{"formula": "InHfTaO6", "sg": "P-31c", "xc": "r2SCAN", "cell volume per atom [Å³ per atom]": 12.3}
{"formula": "AgGa2Te3I", "sg": "Cm", "xc": "r²SCAN+rVV10", "minimum gallium–iodine bond distance d_min [angstrom]": 2.59, "minimum gallium–tellurium bond distance d_min [angstrom]": 2.60, "minimum silver–tellurium bond distance d_min [angstrom]": 2.70}